First-principles data

With r²SCAN on r²SCAN+rVV10 geometries, we obtain for a substrate-free ultrathin film of anatase-type TiO2 (parent space group I41/amd, (001) orientation, 6 cation layers) (lateral cell dimensions optimized, as-cut areas used, no adsorbates) (remark: not checked against measurements; these methods wrongly put other TiO2 phases below rutile) a relative energy with respect to the bulk rutile phase (P42/mnm) of 236.0 meV per cation and a relative energy of the corresponding bulk phase (bulk rutile, P42/mnm, taken as zero) of -42.5 meV per cation.